formula, symmetry, case, measured, functional, remark, result
GeHf₂In, P4/mmm, -, -, r²SCAN, -, reflectance R at λ = 589 nm 63.39 %; n at 589 nm 3.305; 589 nm extinction coefficient 4.192; n at 193 nm 1.540; 193 nm extinction coefficient 2.462
"lead(II,IV) oxide (Pb₃O₄)", Pbam, -, "Pb3O4 (minium, P42/mbc): density 9.1 g/cm³ (given as specific gravity)", HSE, -, length of lattice vector a 7.143 angstrom; lattice parameter b 9.945 angstrom; unit cell dimension c 3.438 angstrom; density ρ 9.322 g/cm^3; nearest-neighbor distance averaged over all atoms 2.204 angstrom; d_min(O–first shell) 2.143 angstrom
Au₃BaSr, Amm2, at a pressure of 6 GPa, -, r²SCAN, -, length of lattice vector a 4.632 angstrom; lattice parameter b 3.942 angstrom; unit cell dimension c 28.54 angstrom; density ρ 10.40 g/cm^3; nearest-neighbor distance averaged over all atoms 2.942 angstrom; d_min(Au–first shell) 2.664 angstrom
Cd₃Se₅TeZn₃, P3m1, +1.6% equibiaxial strain in (0001), -, HSE, -, strain along the (0001) plane normal -1.121 %
Ni₂PdSn₂, P3m1, -, -, GGA-PBEsol, -, heat of formation -0.37 eV/atom
Ca2CoZnO2S2, P3m1, -, -, PBEsol+DMFT, -, maximum PM-phase persistent d-shell moment 2.802 μB; instantaneous d-shell moment (maximum over sites) 2.842 μB
ScTaBi, I4/mmm, -, -, r²SCAN, -, volume per atom 22.2 A^3/atom
Hf2Sn3S6Se4, P3m1, -, -, r2SCANh, -, calculated lowest direct band-gap energy E_dir 2.129 eV
BaCoO2H, P4/mmm, -, -, GGA-PBEsol, -, density ρ 6.742 g/cm^3; nearest-neighbor distance averaged over all atoms 2.068 angstrom; length of lattice vector a 3.873 angstrom; unit cell dimension c 3.765 angstrom; average of the 6 shortest interatomic distances from the Co site 1.918 angstrom
Fe₂GeNi₃, P-3m1, at a pressure of 4.5 GPa, -, CHGNet 0.3.0 (machine-learned potential), -, volume per atom 11.3 A^3/atom
Ba₂CoCuN, P4/mmm, -, -, LDA, -, calculated band gap 0.00 eV
ordered Cd₀.₅Zn₀.₅S, Amm2, -, -, GGA-PBEsol, -, volume per atom 19.3 A^3/atom
C₄H₆AuF₆N₂P, Pa-3, "ε_[110] = +2%, uniaxial", -, HISS+SOC, "doubtful: the cells may differ in a second way, such as a distortion that only some of them made, so their differences needn't come from the stated change", calculated lowest direct band-gap energy E_dir 6.095 eV
Ba₃O₇Sc₂, I4/mmm, -, -, WC, "doubtful: the average over energy may be far from the value at the Fermi level itself, and can even change the other way", N(E) within ~0.4 eV of EF 0.951 states/eV per atom
Al₅BaPd₂, Immm, -, -, WC, -, N(E) within ~0.2 eV of EF 0.333 states/eV per atom
Mo₉Nb₂Ti, Immm, -, -, r²SCAN, -, N(E) within ~0.4 eV of EF 0.530 states/eV per atom
Zn2SSe, Cm, +0.5% uniaxial strain along [100], -, Stillinger-Weber (force field), -, volume per atom 21.5 A^3/atom
Re₄V₉, R-3m, -, -, GGA-PBEsol, -, density ρ 11.53 g/cm^3; nearest-neighbor distance averaged over all atoms 2.458 angstrom; length of lattice vector a 4.803 angstrom; unit cell dimension c 26.03 angstrom; average first-shell bond length around the Re site 2.843 angstrom
MgHg2Zn3Te6, P3m1, -1.2% biaxial strain in the (10-10) plane, -, HSE, -, unit cell dimension c 21.82 angstrom; density ρ 6.106 g/cm^3; nearest-neighbor distance averaged over all atoms 2.698 angstrom; d_min(Hg–first shell) 2.788 angstrom; longest Hg bond length in the first coordination shell 2.804 angstrom; strain along the (10-10) plane normal 1.063 %
MnFeCo3Ni3, Cmmm, -, -, MEAM (force field), -, B0 199 GPa
Ge₅Se₅SnTe, P3m1, -, -, PET-MAD-S 1.6 (machine-learned potential), -, volume per atom 25.2 A^3/atom
Co₂NbPt, P4/mmm, lattice fixed to that of VCo₂Pt, -, GGA-PBEsol, -, B0 386 GPa
Mg₄NbO₉Ta, P3c1, -, -, HSE, -, calculated lowest direct band-gap energy E_dir 5.494 eV
Be₄Bi₃Cs, P4/mmm, -, -, GGA-PBEsol, -, volume per atom 24.2 A^3/atom